Computed values

With r2SCAN, we obtain for CuAuAl4 [P4/mmm, No. 123] an absorption cross section per particle volume (C_abs/V) for a small sphere immersed in water, 400 to 700 nm of 16 μm²/μm³ and an absorption cross section per particle volume (C_abs/V) for a small sphere immersed in water, 700 to 1350 nm of 4.8 μm²/μm³. With r2SCAN, we obtain for AuSnF [C2] an absorption cross section per particle volume (C_abs/V) for a small sphere immersed in water, 400 to 700 nm of 21 μm²/μm³ and an absorption cross section per particle volume (C_abs/V) for a small sphere immersed in water, 700 to 1350 nm of 6.4 μm²/μm³. Calculations on Fe2ZrGe [Fm-3m, No. 225] with r2SCAN yield an absorption cross section per particle volume (C_abs/V) for a small sphere immersed in water, 400 to 700 nm of 11 μm²/μm³ and an absorption cross section per particle volume (C_abs/V) for a small sphere immersed in water, 700 to 1350 nm of 5.1 μm²/μm³. With r2SCAN, we obtain for SrMgIn2 [Cmcm, No. 63] an absorption cross section per particle volume (C_abs/V) for a small sphere immersed in water, 400 to 700 nm of 14 μm²/μm³ and an absorption cross section per particle volume (C_abs/V) for a small sphere immersed in water, 700 to 1350 nm of 4.5 μm²/μm³.